Computed values

At the EV93 level, ordered W$_{0.4}$Mo$_{0.6}$S$_{1.2}$Se$_{0.8}$ (Cm) shows a hole effective mass m$_h$* harmonically averaged over directions of 0.829 m₀.